- β-Ga2O3 (space group #12), (100) slab, 12.1 Å film: GGA-PBE ionization energy 7.03 eV
- rhombohedral SnAsSe3 (space group #148), 2D sheet, 1 layer: rev-vdW-DF2 ionization energy 5.46 eV
- orthorhombic ZrGeO4 (space group #65), (010) slab, 13.5 Å film: GGA-PBE ionization energy 7.33 eV
- monoclinic ordered Sn0.4Ge0.6Se0.2Te0.8 (space group #8), (010) slab, 8.5 Å film: r²SCAN (remark: doubtful: the k-mesh, or the interpolation on it, may be too coarse) ionization energy 4.62 eV